Calculated properties

Crystal  Symmetry  System  Theory  Remark  Result  observed
hafnium oxide (HfO$_2$)  P3$_1$21  -  SevenNet-l3i5 (machine-learned potential)  -  enthalpy of formation -3.28 eV per atom  HfO2 (monoclinic, P21/c): formation enthalpy = -1144 kJ/mol
cubic barium stannate  -  -  PBE  -  conduction-band effective mass 0.12 m_e  BaSnO3 (cubic perovskite, Pm-3m): electron mass = 0.19 m_e (film, 1.6e+19 carriers per cm³, n-type doped)
CdLiPO$_4$  Pnma  ε = -2.25% along [100], all other strain components zero  PET-OMAD-S (machine-learned potential)  -  strain energy 2.051 meV atom⁻¹; uniaxial stress (tension positive) -2.583 GPa  -
NiMgF$_4$  Cmmm  -  LAK  -  net magnetic moment μ 0.33 μB per atom  -
ordered Sc$_{0.5}$In$_{0.25}$Al$_{0.25}$N  P2/m  -1.5% biaxial strain in (001), no Poisson relaxation  LDA  without LO-TO splitting  top zone-centre optical mode 722 cm^-1  -
D03 GaFe$_3$  -  -  PBE  -  net magnetic moment μ 1.53 μB per atom  -
Fe2Pd  P-6m2  -  AM05  -  DOS near E$_F$ (about ±0.2 eV) 1.620 states/eV per atom; DOS spin polarization near E$_F$ -14.05 %; largest local magnetic moment (spin contribution) 2.856 μB  -
ordered In$_{0.5}$Ga$_{0.5}$P$_{0.5}$As$_{0.5}$  R3m  -  GFN1-xTB (tight binding)  -  minimum optical phonon frequency ω$_{min}$ at the Γ point (imaginary modes negative) 37.42 cm^-1  -